Calculations on cubic Ru2ZrGe (Fm-3m, #225) (temperature: 300) with Boltzmann equation in r2SCAN+rVV10 yield a mean phonon thermal conductivity κ_ph at 300 K calculated using r2SCAN with van der Waals corrections of 19.6 W m-1 K-1, a 300 K lattice thermal conductivity (LTC) in the lowest-κ direction from r2SCAN Boltzmann transport calculations of 19.62 W m-1 K-1, a lattice thermal conductivity anisotropy ratio κ_max/κ_min at 300 K (BTE, r2SCAN) of 1.00, an average phonon linewidth-to-frequency ratio at 300 K from the Boltzmann transport equation with r2SCAN of 0.35 % and a fractional contribution of intermode tunnelling to κ_ph at T = 300 K from the phonon Boltzmann equation in r2SCAN of 0.85 %.
With HSE06, we obtain for monoclinic Cs3SrSiS4I (P2_1/c, #14) a computed smallest valence-to-conduction band separation at the same k-point of 4.12 eV and a bandgap calculated with spin–orbit coupling (SOC) of 4.12 eV.
With MPB, on r2SCAN with the gap of HSE06, we obtain for zinc-blende MgTe a shortest anomalous-dispersion wavelength λ_min of a waveguide of 770 nm.
With r2SCAN+rVV10, we obtain for trigonal In8SbP7(10-10) (P3m1, #156) a surface energy σ of 0.7 J m⁻².
With r2SCAN, we obtain for tetragonal PdCrNbO6 (P-42_1m, #113) a V/N of 11 Å³/atom.
With ensemble Monte Carlo (on r2SCAN's valleys corrected by HSE06), we obtain for tetragonal SiS2 (P-4m2, #115) (bands: hse06, direction: fastest, kelvin: 300, field: 100, length: 50) a peak drift velocity v_p of electrons of 1.70 10⁷ cm/s, an electric field to reach 90% of the maximum electron drift velocity of 150 kV/cm, a relative decrease in electron velocity between the peak-velocity field and twice that field of 13 %, an electron drift velocity v_d at E = 100 kV/cm of 1.27 10⁷ cm/s, an average energy per electron in an electric field of 100 kV/cm of 0.071 eV and an average electron transit velocity for the first 50 nm traveled in a 100 kV/cm field of 1.20 10⁷ cm/s.
With r2SCAN, we obtain for trigonal Rb2TeO3(0001) (P-3, #147) an ionization potential (IP) of 4.2 eV.
With r2SCAN+rVV10, quasi-harmonic to first order, we obtain for InAl4N5 (I-4) a direction-averaged linear expansion coefficient α_L(300 K) computed with the r2SCAN functional of 3.2 ppm/°C, a r2SCAN average linear TEC in the range 300–1000 K of 5.0 ppm/°C, a r2SCAN Grüneisen parameter γ at 300 K of 0.79 and a r2SCAN thermal pressure coefficient at 300 K of 1.86 MPa/K.
Calculations on hexagonal Ir2Si3(0001) (P6_3/mmc, #194) with r2SCAN yield a surface energy σ of 1.4 J m⁻².
Calculations on tetragonal Ba2HfTiO6 (P4/mmm, #123) (gap: G0W0) with derived from HSE06, and from the Bethe-Salpeter equation (on r2SCAN's bands, from G0W0's gap), with any spin-orbit correction yield an E_opt (lowest bright exciton, with any SOC correction) of 3.42 eV.
With HSEsol, we obtain for orthorhombic BeGeN2 (Pmc2_1, #26) a formation energy per atom of -0.8 eV atom⁻¹.
Calculations on hexagonal LiGa2(10-13) (P6_3/mmc, #194) with r2SCAN yield a surface energy σ of 0.6 J m⁻².